Compound	Space group	Case	Functional	Remark	Calculated band-gap energy [eV]
Sr2BiGaS5	Pnma	-	HSE06 hybrid DFT	-	2.96
LaNd3Ag4Cl16	P-4	-	r²SCAN+rVV10	4f levels left out	3.44
TaO(PO4)	Pnma	-	evGW0	-	5.76
Al5Rh3O12	R3	start: r²SCAN	GW (G0W0@r²SCAN)	-	3.59
Cu4ZrTe4	I-42m	-	HSE06 hybrid DFT	-	1.94
BeB144O23	Cm	-	r2SCAN meta-GGA	-	0.93
Bi4MgO8	P-1	-	HSE06 with spin-orbit coupling	-	1.68
Li2Ta3N4	P63/mmc	-	r2SCAN meta-GGA	-	0.00
BaSrCaTeO6	R3	-	HSE06 hybrid DFT	-	5.36
In2AlN3	Cmc21	-	DD-RSH-CAM with spin-orbit coupling	-	2.35
CaYNiGa3	I-4m2	-	r2SCAN meta-GGA	-	0.00
Cu3Al4AsS6	R3	-	HSE06 hybrid DFT	-	3.01
KScSeS	R3m	-	HSE06 hybrid DFT	-	2.41
NaBa5(BO3)3Te	I4/mcm	-	HSE06 hybrid DFT	-	2.00
BeSi2C2	P3m1	-	r2SCAN meta-GGA	-	0.00
SiAsSe	Pnna	-	HSE06+D3	-	2.61
KInS2	C2/c	-	HSE06+D3	-	3.32
V4WMo3O22	P1	-	HSE06 hybrid DFT	-	2.78
NaLiHgSiS4	I-4	-	HSE06 hybrid DFT	-	3.27
Mg3Ga2Te4O18	P321	-	r2SCAN meta-GGA	-	2.74
ordered Mg0.25Cd0.75S	Pm-3m	-	DD-RSH-CAM with spin-orbit coupling	-	1.66
Y4Si2O7N2	P21/c	-	HSE06 hybrid DFT	-	5.09
RbTi10Nb5Tl2PbSn4	C2/m	-	r2SCAN meta-GGA	-	0.00
Ta3VSb12O32	P1	-	G0W0 with spin-orbit coupling	-	3.52